Computed values

Q: What does r2SCAN on r2SCAN+rVV10 geometries give for a Ta atom (in C8H24N4Ta; bonded to 4 N, and to 2 Ni of the surface) of reacted Ta(NMe2)5 (split into C8H24N4Ta (on Ni and Si) and C2H6N (on Ni and Si)) on bare NiSi(010), in the setting Pnma, whose b is the shortest axis (coverage 0.44 per nm²) (remark: the thin slab distorts; the surface is metastable, as it has a lower form; other products may be lower)?
A: The net Bader charge of the tantalum atom in the ground state is 2.22 e, the final-state partial charge on Ta from Bader analysis, including the charge of the core hole is 1.70 e and the number of electrons gained by the adsorbate on core-hole formation from Bader analysis, which overestimates the charge transfer is 1.17.

Task: estimate the r2SCAN+rVV10 result for the etch step (*O)3Si(CF3) + HF(g) + H2O(g) → (*O)3SiF + CHF3(g) + H2O(g) (HF replacing CF3, with H2O as the proton's relay) on (101)-oriented α-cristobalite SiO2 with 4.9 single surface silanol groups per square nanometer (1.63 nm² supercell).
Answer: position of the slab's highest filled level prior to reaction, with the vacuum level set to zero -8.40 eV, energy of the lowest unoccupied state of the initial slab, referenced to vacuum -1.66 eV, vacuum-referenced energy of the slab's highest occupied state after reaction and desorption of any volatile product -8.21 eV and lowest unoccupied energy level of the slab relative to vacuum after the reaction step and removal of any gaseous product -1.53 eV